First-principles data

Formula  Symmetry  Case  Functional  Remark  Result
B2CaIr2  Fddd  (010) face, 6.9 Å thick  SevenNet-0 (machine-learned potential)  -  surface energy 1.43 J/m^2
Rh2Sn2Sr  I4/mmm  (100) face, 4.4 Å thick  HSE06  -  work function φ 3.98 eV
Ag2Ba3Sn2  -  (001) surface slab, with a thickness of about 8 Å, orientation given in the ordered crystal's own axes  rev-vdW-DF2  -  DOS within ~0.2 eV of EF 0.904 states/eV per atom
TiIrCoGe  I-4m2  (100) surface, 9.6 Å film  SevenNet-l3i5 (machine-learned potential)  -  surface energy 1.57 J/m^2
Al2InIr3  P4/mmm  N(i)^× defect, 24-atom host supercell  r2SCAN-L  -  DOS within ~0.4 eV of EF 0.282 states/eV per atom
Ga2AlP3  Cc  -  r²SCAN  -  volume 20.4 Å^3/atom
Zr3Co2Au  P4/mmm  -  LDA  doubtful: the cells may be in different spin or electronic states, so their differences needn't come from the stated change  DOS within ~0.4 eV of EF 1.064 states/eV per atom
Fr2PtH2  I4/mmm  (100) surface, 4.4 Å film  MS-PBEl  -  conduction band minimum below the vacuum level 0.87 eV
Mo2RuV3  Cmmm  (010) face, 6.4 Å thick  HSE06  -  work function φ 4.76 eV
AlCrIn2O6  R3  -  LDA  -  directionally averaged hole effective mass (harmonic mean) 3.258 mₑ; G_VRH 97.27 GPa; E_VRH 251.1 GPa; C11 379.5 GPa; C12 174.9 GPa; C13 129.0 GPa
AlPdY  Pnma  (001) face, 7.7 Å thick  PBEsol  -  DOS within ~0.2 eV of EF 0.778 states/eV per atom
NbW3  Fm-3m  (110) surface, 6.7 Å film  PBEsol  -  DOS within ~0.2 eV of EF 1.044 states/eV per atom